Calculations on e⁻ + Sc(t-Bu)Cl2 → [Sc(t-Bu)Cl2]⁻* → ScCl2 + t-Bu⁻, gas phase with CCSD(T)//ωB97X-D3(BJ) (remark: not checked against measurements) yield a thermodynamic energy threshold E_thr at 0 K of 3.07 eV.
With CCSD(T)//ωB97X-D3(BJ), we obtain for the gas-phase dissociative ionization e⁻ + MoCl(NCMe)2 → MoCl(NCMe) + MeCN⁺ + 2 e⁻ (NCMe: acetonitrile) (remark: not checked against measurements; some of this molecule's thresholds have a large triples correction; a ground state's spin is unsure) a thermodynamic energy threshold E_thr at 0 K of 14.10 eV.
With CCSD(T)//ωB97X-D3(BJ), we obtain for electron-impact cracking of Fe(CO)3(OH2) gas to Fe(CO)2(OH2)⁺ + CO + 2e⁻ (remark: not checked against measurements; a large triples correction; spin-contaminated) a thermodynamic energy threshold E_thr at 0 K of 7.69 eV.
With B2GP-PLYP-D3(BJ)//ωB97X-D3(BJ), we obtain for the gas-phase dissociative ionization e⁻ + ZrCl2(NMe2)2 → ZrCl2(NMe2) + NMe2⁺ (rearranged) + 2 e⁻ (remark: not checked against measurements) a thermodynamic energy threshold E_thr at 0 K of 9.66 eV.